Simulation summary

Task: estimate the PBEsol + Landauer transport result for Al at the (10-12)[1-210] symmetric tilt boundary in hexagonal close-packed Ru (Ru-site substitution, solute areal density 1.46 nm⁻²) (remark: the same calculation in r2SCAN missed its lab check on pure metals' clean boundaries; may not be converged).
Answer: change in specific resistance relative to the clean grain boundary 0.017 fΩ m², specific resistance (resistance × area) 0.561 fΩ m², mean reflection coefficient for electrons 49.3 % and areal Landauer conductance 0.8789 ×10¹⁵ S/m²